Crystal, Space group, System, Method, N↑ − N↓ in the atom's Voronoi cell [electrons]
monoclinic HfO2, P21/c, "Nb on Hf's site next to Y on Hf's site, charge +1, spin 1/2, about C1 symmetry, nucleus: Hf with 7 O at 2.06 to 2.18 Å, 2.16 Å from the atom with the most spin", PBEsol on HSE06 geometries, -0.011